Calculations on the B-F pair (B<sub>Si</sub>–F<sub>i</sub>) in 4H-SiC in P6<sub>3</sub>mc with HSE06 (remark: B_Si–F_i can rearrange into a lower defect) yield a pairing energy (isolated defects minus complex) for E<sub>F</sub> at the VBM of 1.65 eV, a pairing energy (isolated defects minus complex) for E<sub>F</sub> at midgap of 0.69 eV, a pairing energy (isolated defects minus complex) for E<sub>F</sub> at the CBM of -0.59 eV and a pairing energy (isolated defects minus complex) for neutral pair from neutral constituents of 3.53 eV.
With HSE06, we obtain for the Zn-vacancy pair (Zn<sub>Ga</sub>–V<sub>N</sub>) in wurtzite GaN in P6<sub>3</sub>mc a pairing energy (isolated defects minus complex) for Zn<sub>Ga</sub><sup>-</sup> + V<sub>N</sub><sup>3+</sup> ⇌ (Zn<sub>Ga</sub>–V<sub>N</sub>)<sup>2+</sup> of 2.07 eV and a pairing energy (isolated defects minus complex) for Zn<sub>Ga</sub><sup>-</sup> + V<sub>N</sub><sup>+</sup> ⇌ (Zn<sub>Ga</sub>–V<sub>N</sub>)<sup>0</sup> of 1.12 eV.
With HSE06, we obtain for the F-vacancy pair (F<sub>O</sub>–V<sub>Y</sub>) in bixbyite Y<sub>2</sub>O<sub>3</sub> (remark: the host may rearrange around F_O–v_Y(+2); the host may rearrange around v_Y(+2); a lower state of v_Y(+2) may be missing) a pairing energy (isolated defects minus complex) for Fermi level at the host's own trapped hole's level of 0.15 eV.
Calculations on the Al-Zr pair (Al<sub>Hf</sub>–Zr<sub>Hf</sub>) in m-HfO<sub>2</sub> with HSE06 yield a pairing energy (isolated defects minus complex) for Al<sub>Hf</sub><sup>0</sup> + Zr<sub>Hf</sub><sup>0</sup> ⇌ (Al<sub>Hf</sub>–Zr<sub>Hf</sub>)<sup>0</sup> of 0.01 eV and a pairing energy (isolated defects minus complex) for Al<sub>Hf</sub><sup>-</sup> + Zr<sub>Hf</sub><sup>0</sup> ⇌ (Al<sub>Hf</sub>–Zr<sub>Hf</sub>)<sup>-</sup> of 0.03 eV.
Calculations on Be on Ga's site next to F on O's site in beta-Ga2O3 in C2/m with PBE0 yield a pairing energy (isolated defects minus complex) for Be<sub>Ga</sub><sup>0</sup> + F<sub>O</sub><sup>+</sup> ⇌ (Be<sub>Ga</sub>–F<sub>O</sub>)<sup>+</sup> of 0.39 eV and a pairing energy (isolated defects minus complex) for Be<sub>Ga</sub><sup>-</sup> + F<sub>O</sub><sup>+</sup> ⇌ (Be<sub>Ga</sub>–F<sub>O</sub>)<sup>0</sup> of 1.13 eV.
With PBE0, we obtain for the Mg-Nb pair (Mg<sub>Zr</sub>–Nb<sub>Zr</sub>) in monoclinic ZrO<sub>2</sub> in P2<sub>1</sub>/c (remark: the host may rearrange around Mg_Zr–Nb_Zr(+1)) a pairing energy (isolated defects minus complex) for Mg<sub>Zr</sub><sup>0</sup> + Nb<sub>Zr</sub><sup>+</sup> ⇌ (Mg<sub>Zr</sub>–Nb<sub>Zr</sub>)<sup>+</sup> of 0.13 eV.
Calculations on S on O's site next to interstitial Na in alpha-quartz SiO2 in P3221 with r2SCAN (remark: the host may rearrange around Na_i(-1)) yield a pairing energy (isolated defects minus complex) for S<sub>O</sub><sup>0</sup> + Na<sub>i</sub><sup>-</sup> ⇌ (S<sub>O</sub>–Na<sub>i</sub>)<sup>-</sup> of 1.11 eV.
With PBE0, we obtain for the La-Sc pair (La<sub>Zr</sub>–Sc<sub>Hf</sub>) in ordered Hf<sub>0.5</sub>Zr<sub>0.5</sub>O<sub>2</sub> in Pc (an ordered alloy) (remark: the host may rearrange around La_Zr–Sc_Hf(+1); the host may rearrange around La_Zr(+1)) a pairing energy (isolated defects minus complex) for La<sub>Zr</sub><sup>+</sup> + Sc<sub>Hf</sub><sup>0</sup> ⇌ (La<sub>Zr</sub>–Sc<sub>Hf</sub>)<sup>+</sup> of 1.14 eV.